Formula	Space group	System	Theory	Calculated smallest direct gap [eV]	experiment
tetragonal ordered Ge<sub>0.5</sub>Si<sub>0.5</sub>O<sub>2</sub>	P-42<sub>1</sub>m	lattice fixed to that of SnSiO<sub>4</sub>	HSE06@PBE	2.507	-
monoclinic Ba<sub>2</sub>SrTi<sub>3</sub>O<sub>9</sub>	Pm	(001)-plane biaxial strain: -2.4%	r2SCAN meta-GGA	2.909	-
orthorhombic SnGe<sub>2</sub>O<sub>6</sub>	C222	8 GPa	HSE06 hybrid DFT	3.657	-
CaGa4O7	C2/c	+2% biaxial strain in the (001) plane, other dimensions held	HSE06@PBE	3.925	-
monoclinic Al<sub>2</sub>TaNbO<sub>8</sub>	Cm	(001)-plane biaxial strain: -1%	HSE06@PBE	5.222	-
trigonal ordered ZnSe<sub>0.5</sub>Te<sub>0.5</sub>	P3m1	uniaxial [0001] strain of -3.6%	PBE+D3(BJ)	0.878	unstrained ZnSe0.5Te0.5 (alloy, F-43m): band gap 2.3 eV
orthorhombic KNa<sub>2</sub>Cl<sub>3</sub>	Immm	uniaxial [100] strain of +2%	GGA-PBEsol	4.881	-
tetragonal PbSiC<sub>2</sub>	P-4m2	lattice fixed to that of SnSiC<sub>2</sub>	HSE06 hybrid DFT	2.290	-
γ-cuprous chloride	-	relaxed from R3m	r2SCAN meta-GGA	1.133	band gap 3.5 eV (direct)
monoclinic ordered Ga<sub>0.6</sub>Al<sub>0.4</sub>P	Cm	uniaxial [100] strain of -1%	HSE06@PBE	2.834	-
rhombohedral MgSeO	R3	-	PBE+D3(BJ)	1.532	-
4H-silicon carbide	-	P63mc starting geometry (form 1)	HSE06+D3(BJ)	4.421	SiC (3C, F-43m): smallest direct gap 6.0 eV (298 K)
Sn<sub>2</sub>Ge<sub>2</sub>S<sub>3</sub>Te	-	freestanding sheet	DFT-LDA	0.855	-
tetragonal InGa<sub>2</sub>P<sub>3</sub>	I-4m2	(110)-plane biaxial strain: +2.25%	HSE06@PBE	1.759	-
chalcopyrite LISe	-	-	GGA-PBE	1.575	LiInSe2 (Pna21): band gap 2.85 eV
tetragonal In<sub>2</sub>AlSb<sub>3</sub>	I-4m2	-	PBE0@PBE	1.442	-